Simulation summary

Crystal & Symmetry & Case & Theory & Remark & Result \\
\hline
a-GaZnO (Ga:Zn = 2:1) & - & O atom (bonded to 2 Ga and 1 Zn; 2.82 Å from the defect) at interstitial H (charge -1; as H on metal; nearest metals Ga at 1.6 Å, Zn at 1.8 Å, Ga at 2.9 Å, Ga at 3.2 Å and Zn at 3.2 Å) & LAK on r2SCAN geometries & such values missed their lab check; a learned potential made the glass; usually not the lowest form at this charge & quadrupole coupling C_Q of ¹⁷O 4.65 MHz \\
m-zirconium dioxide & - & Hg at the Zr position, charge -1, spin 1/2, about C1 symmetry, nucleus: Zr with 7 O at 2.01 to 2.33 Å, 4.67 Å from the atom with the most spin & PBEsol on HSE06 geometries & this charge is never the stable one; the isotropic part lacks core polarization & axial ⁹¹Zr hyperfine coupling b (A∥ = a + 2b) -2.64 MHz \\
MoCl₄ adsorbed on a silicon-terminated Mo₃Si(110) slab precovered with 7.4 chlorine atoms per nm² & - & A = 1.35 nm² & optB88-vdW//rev-vdW-DF2 & the same calculation in rev-vdW-DF2 missed its lab check on clean surfaces; the layer rearranges into a higher form than its reference, and a lower one may exist & adsorption energy (negative if bound) -0.46 eV \\
gallium phosphide & - & H in an interstitial position neighboring Mg at the Ga position, charge -1, spin 1/2, about Cs symmetry, nucleus: P with 1 H at 1.55 Å, 3 Ga at 2.34 to 2.49 Å and 1 Mg at 2.49 Å, 2.49 Å from the atom with the most spin & HSE & this charge is never the stable one; the isotropic part lacks core polarization & isotropic ³¹P hyperfine coupling a 506 MHz; axial ³¹P hyperfine coupling b (A∥ = a + 2b) -28.5 MHz \\
ruthenium & Fm3̄m, No. 225 & shear plane (111), shear direction [1̄1̄2], remaining stresses zero & r²SCAN & past the first instability in r2SCAN & distance between the Ru-Ru neighbours that the load stretches most (at 10.5% shear strain) 2.756 Å; distance between the Ru-Ru neighbours that the load stretches most (at 14% shear strain) 2.792 Å; distance between the Ru-Ru neighbours that the load stretches most (at 17.5% shear strain) 2.832 Å; distance between the Ru-Ru neighbours that the load stretches most (at 21% shear strain) 2.878 Å; distance between the Ru-Ru neighbours that the load stretches most (at 24.5% shear strain) 2.927 Å; distance between the Ru-Ru neighbours that the load stretches most (at 26.2% shear strain) 2.953 Å \\
S at the Σ9 (114)[1-10] symmetric tilt grain boundary in bcc W & - & one solute atom per 0.85 nm² & GGA-PBEsol & the same calculation in r2SCAN missed its lab check & segregation energy from a substitutional site in bulk W (negative if bound) (most stable site) -3.29 eV \\
a-HfO₂ functionalized with OH at 6.7 groups/nm² & - & W atom (bonded to 6 Cl, and to O of the surface) of intact adsorbed WCl6, at a coverage of 0.84/nm² & r2SCAN ΔSCF on r2SCAN+rVV10 geometries & not checked against measurements; one small patch, and a learned potential made the glass; at best metastable, as a reacted form is lower; a bond of the surface opens; less sure for a transition metal in a compound & initial-state part of the W 4f7/2 shift (relative to W bonded to 6 Cl in gaseous WCl6) -1.95 eV \\
F-covered monoclinic HfO₂(1̄11), 18.3 F atoms/nm² & - & reaction Hf* + 4 F* + SiCl4(g) → Hf vacancy + HfF3Cl(g) + SiFCl3(g) at a top Hf atom (originally bonded to 6 F; already out on the surface, 6.3 Å from its lattice site), reconstructed surface, 1.31 nm² cell & r2SCAN+rVV10 & this method missed its lab check on which materials etch; the surface has many rebuilt forms, and lower ones may exist; the surface is metastable, as it has a lower form & overall reaction energy per atom removed 2.23 eV \\